Calculated properties

| crystal | case | method | remark | ΔBE(O 1s) relative to the O mean in the defect-free film [eV] |
|---|---|---|---|---|
| reduced-density amorphous InGaZnO4 (ρ = 4.75 g cm⁻³) | O atom (neighbours Zn at 1.98 Å (which has 4 O), In at 2.10 Å (4 O), Zn at 2.11 Å (4 O), In at 2.17 Å (5 O); 2.49 Å from the defect) at an O vacancy (charge +2; the missing O was bonded to 1 In, 1 Ga and 1 Zn; nearest metals Ga at 2.1 Å, In at 2.5 Å, Zn at 2.5 Å, In at 3.3 Å and Ga at 3.4 Å) | HSE06 ΔSCF on r2SCAN geometries | not checked against measurements; a learned potential made the glass; without the cell's charged background, about 0.2 eV higher per unit of positive charge | 0.57 |